Within GGA-PBEsol, CaMg2SbAs in P3m1 is found to have a volume of 25.3 Å³ per atom.
Within HSE06 hybrid DFT, ordered Ga0.25Al0.75Sb in Pm is found to have a calculated widest gap near the Fermi level of 1.162 eV and a calculated gap between filled and empty levels of 1.162 eV.
NbVFe2 in P4/mmm was studied in r2SCAN meta-GGA (remark: doubtful), where its lattice constant a equals 2.964 Å and its lattice constant c equals 6.225 Å.
an Ir3Ni7(110) slab in C2/m (10.4 Å slab) was studied in GGA-PBEsol, where its density of states within about 0.2 eV of the Fermi level equals 1.937 states/eV per atom.
Within MS-PBEl, Sr4Ag in Fdd2 is found to have a calculated band gap of 0.00 eV.
MgZn5STe2Se3 in Pm was studied in SevenNet-l3i5+D3(BJ) (machine-learned potential), where its volume equals 24.5 Å³ per atom.
A neutral strontium vacancy defect (VSr) in Sr2IrN2 in I4/mmm (25-atom supercell) was studied in HSE06 hybrid DFT, where its density of states within about 0.4 eV of the Fermi level equals 0.429 states/eV per atom.
a barium fluosilicate(110) slab in Fm-3m (6.0 Å slab) was studied in r2SCAN-L, where its ionization energy equals 7.78 eV.
Within vdW-DF3-opt1, a chlorine dopant on a sulfur site (ClS) (3-fold site) in MgTi4S8 in R-3m (sublattice concentration 1/32) is found to have a density of states within about 0.4 eV of the Fermi level of 0.511 states/eV per atom.
Within GGA-PBEsol, neutral interstitial carbon (C_i) in Hf5VC2N4 in P3m1 (48-atom cell, μ_i = μ_i(pure element)) is found to have a formation energy of 3.49 eV.
Within HSE06 hybrid DFT, a neutral iridium vacancy defect (VIr) (12-fold site) in HfIr6Si4 in P-6m2 (33-atom cell, μ_i = μ_i(pure element)) (remark: doubtful: it includes the strain energy of another functional's geometry) is found to have a formation energy of 1.97 eV.
AuAg3 in C2/m was studied in vdW-DF-C09, where its density of states within about 0.4 eV of the Fermi level equals 0.263 states/eV per atom.
A neutral platinum vacancy defect (VPt) (next to 1 Pt and 4 Sb) in BaPt2Sb2 in C2/m (40-atom supercell) was studied in r2SCAN meta-GGA, where its density of states within about 0.4 eV of the Fermi level equals 0.470 states/eV per atom.
Within r2SCAN meta-GGA, MnCu2Ge in Cmcm (remark: doubtful) is found to have a density of 8.059 g/cm³, a lattice constant b of 9.570 Å and a mean distance from Mn to its 12 nearest neighbours of 2.658 Å.
A neutral hafnium vacancy defect (VHf) in K2HfTaO6 in Fm-3m (40-atom cell, μ_i = μ_i(pure element)) was studied in PET-MAD-S 1.6 (machine-learned potential), where its formation energy equals 19.66 eV.
Within GGA-PBEsol, BaSrTiMnSe6 in P3m1 is found to have a calculated band gap of 0.00 eV.